Task: estimate the r2SCAN result for monoclinic YSc$_{5}$S$_{6}$ (C2/m).
Answer: DOS near E$_{F}$ (about ±0.4 eV) 0.522 states/eV per atom

Q: What does PBEsol give for a neutral Zn vacancy (V$_\text{Zn}$) (site 3 of 4) in triclinic Zn$_{7}$Ga$_{3}$ (P$\bar{1}$) (30-site supercell)?
A: The DOS near E$_{F}$ (about ±0.4 eV) is 0.282 states/eV per atom.

Task: estimate the PET-MAD-S 1.6 (machine-learned potential) result for neutral C in an interstitial position (C$_\text{i}$) in tetragonal HfTi$_{2}$Ge$_{2}$ (P4/mbm) (30-atom supercell, referenced to the pure elements).
Answer: formation energy E$_{f}$ -0.07 eV

Task: estimate the MS0 result for PbSn4Te5 (I4/m) (remark: doubtful: the gap is so narrow that the bands may be crossed or inverted).
Answer: calculated VBM–CBM gap 0.08 eV